DFT results

Ir2Au5 (No. 12); DFT (r2SCAN); formation energy from the elements: 0.33 eV atom⁻¹
Cu6ZnGa (No. 187); PET-MAD-S 1.6 (machine-learned potential); formation energy from the elements: -0.10 eV atom⁻¹
CaLaSi2 (No. 63); DFT (PBEsol); formation energy from the elements: -0.68 eV atom⁻¹
TiMo3N4 (No. 164); N12; formation energy from the elements: -0.66 eV atom⁻¹